compound; symmetry; functional; remark; formation energy [eV/atom]
Ni2Y7Te2; Imm2; r²SCAN+rVV10; doubtful: it includes the strain energy of another functional's geometry; -0.8